At the PBEsol level, the Si solute atom at the (111) surface of cobalt (Co) in Fm-3m (Si adatom attached to the close-packed B-type step (triangular microfacet) of unreconstructed vicinal (332), terrace width 11.3 Å, one Si per 7.3 Å of step) shows a μ(Si) of 0.1 μB.